Simulation summary

Q: What does scalar-relativistic LDA give for an isolated Mn⁰–Y⁰ atom pair (lowest electronic state found, spin-unrestricted) (remark: unlike r2SCAN's)?
A: The net number of unpaired electrons at 0.3 Å is 2, the net number of unpaired electrons at 0.35 Å is 0.00, the net number of unpaired electrons at 0.45 Å is 2, the net number of unpaired electrons at 0.5 Å is 0.00 and the net number of unpaired electrons at 1.5 Å is 0.00.